compound  functional  remark  result
Pm-3m YPt3(100) on Fm-3m TiC(100)  r2SCAN+rVV10  -  interfacial work of separation 3.20 J/m2; shortest film–substrate distance 2.03 Å; Φ(YPt3) − Φ(TiC) 0.598 eV
orthorhombic Ag2BaSnSe4(001) covered by trigonal Te(10-10)  r2SCAN+rVV10  -  interfacial work of separation 0.248 J/m2; shortest film–substrate distance 3.10 Å; interface dipole potential step ΔV -0.0930 eV
orthorhombic LaOS(111) covered by cubic NbN(100)  r2SCAN+rVV10  this method failed a lab check: work of separation  interfacial work of separation 1.03 J/m2
hexagonal AlN(11-20) covered by delafossite PtCoO2(0001)  r2SCAN+rVV10  this method failed a lab check: work of separation  interfacial work of separation 4.34 J/m2
hexagonal CdS(10-10) covered by CrB-type NiB(010)  r2SCAN+rVV10  this method failed a lab check: work of separation  interfacial work of separation 0.966 J/m2
cubic Li2S(111) covered by cubic Mg2Ge(111)  r2SCAN+rVV10  -  interfacial work of separation 0.464 J/m2; shortest film–substrate distance 2.72 Å; interface dipole potential step ΔV 1.16 eV
monoclinic Nb2O5(001) covered by monoclinic Y2SiO5(20-1)  r2SCAN+rVV10  -  interfacial work of separation 1.71 J/m2; shortest film–substrate distance 1.95 Å; interface dipole potential step ΔV -1.47 eV
trigonal La2O2Se(01-11) covered by orthorhombic LaAsTe(001)  r2SCAN+rVV10  -  interfacial work of separation 1.02 J/m2; shortest film–substrate distance 2.97 Å; interface dipole potential step ΔV 0.492 eV